## 1T-titanium diselenide
PBEsol results
electronic DOS in a window of about ±0.2 eV centered on the Fermi energy: 0.313 states/eV per atom
average Fermi velocity: 4.296 10⁵ m/s

## Ga₃AlSb₄ in Pmm2, #25, neutral gallium-site vacancy (V_{Ga}) (site 1 of 2), 32-atom cell
mBJ results
theoretical largest energy gap near the Fermi level: 0.699 eV
theoretical energy of the lowest unoccupied state relative to the highest occupied state: 0.000 eV

## tin dioxide in P3₂21, #154, (0001) slab, 10.4 Å film
HSE06@PBE results
ionization potential: 8.71 eV
experiment: SnO2 (P42/mnm): ionisation energy 8.6 eV

## In₅NP₃As in Imm2, #44
PET-OMat-S (machine-learned potential) results
remark: without LO-TO splitting
highest Γ-point phonon frequency: 385 1/cm